HISS gives a neutral I vacancy defect (next to 3 Sr) in a sheet of CaSr2I6 (supercell of 45 atoms) a calculated widest gap near the Fermi level of 3.576 eV, a calculated gap between filled and empty levels of 1.562 eV, a net spin moment of the cell of 1 μB and a largest spin moment on one atom of 0.066 μB.
HSEsol gives a neutral Te vacancy defect in PdBaTe in P6_3/mmc (supercell of 24 atoms) a calculated widest gap near the Fermi level of 0.237 eV and a calculated gap between filled and empty levels of 0.237 eV.